Calculated properties

At the DFT-PBEsol level, monoclinic RhAl2Cu3O6 (C2/m, No. 12) shows an average nearest-neighbor distance around Rh (CN = 6) of 2.036 angstrom and an average nearest-neighbor distance around Al (CN = 6) of 1.911 angstrom.